Simulation summary

Formula; System; Theory; Remark; Result
monoclinic ZrO₂(001) hydroxylated to 7.5 bridged OH groups/nm²; "Hf atom (in Cl2HHfO; bonded to O and 2 Cl, and to 3 O of the surface) of the adsorbed product of the step O-HfCl3* + H2O → O-HfCl2(OH)* + HCl (earlier: HfCl4 binds at O-H and loses Cl as HCl), adsorbate coverage of 0.93 per nm²"; PBEsol ΔSCF on r2SCAN+rVV10 geometries; "not checked against measurements; the product may have lower forms; less sure for a transition metal in a compound"; Hf 4f7/2 core-level shift with respect to Hf bound to 4 Cl atoms in gaseous HfCl₄ -2.55 eV
hydroxylated monoclinic HfO2(-111), with 2.3 terminal OH and 2.3 bridging OH per nm²; "surface Hf atom (bonded to 6 O, and to N of the adsorbate; 1.5 Å below the adsorbate-free surface's top heavy atom) beside the adsorbed product of the step O-Ta(NtBu)(NEt2)2* + H2O → O-Ta(NtBu)(NEt2)(OH)* + HNEt2 (earlier: Ta(NtBu)(NEt2)3 binds at O-H and loses NEt2 as HNEt2), coverage 0.76 per nm²"; r2SCAN ΔSCF on r2SCAN+rVV10 geometries; "its lab check passed, but had no case like this; the product may have lower forms; less sure for a transition metal in a compound"; "Hf 4f7/2 core-level shift with respect to the substrate line -0.10 eV; initial-state term of ΔEB(Hf 4f7/2) relative to the substrate line -0.06 eV; final-state term of ΔEB(Hf 4f7/2) relative to the substrate peak -0.04 eV"